Computed values

With r²SCAN, we obtain for an In atom (bonded to 5 O; to 6 O without the defect; 2.21 Å from the defect) at an O vacancy (charge +2; the missing O was bonded to 3 In and 1 Ga; nearest metals In at 2.2 Å, In at 2.3 Å, In at 2.5 Å, Ga at 2.6 Å and Ga at 3.1 Å) in amorphous oxide with a metal composition of In:Ga:Zn = 2:1:3 (remark: not checked against measurements; a learned potential made the glass; without the cell's charged background, about 0.2 eV higher per unit of positive charge; with the core hole its sign may differ) an In 1s BE shift (initial state only) vs. mean In BE of the defect-free film of -0.15 eV and an initial-state In 1s core-level binding energy shift relative to the same atom in the defect-free structure of 0.19 eV.